crystal & symmetry & case & functional & remark & result \\
\hline
tetragonal SrFeCoSi₂ & I4̄m2, tetragonal & - & BEEF-vdW & doubtful: it includes the strain energy of another functional's geometry & E_f -0.41 eV atom⁻¹ \\
CaGe2O5 & P-1 & Ta substituting for Ca, 1 in 4 & PBEsol0 & - & calculated widest band gap in the vicinity of the Fermi level 2.296 eV; calculated E_gap (HOMO-LUMO) 1.700 eV; net spin magnetic moment per cell 1 μB; largest on-site spin moment 0.142 μB \\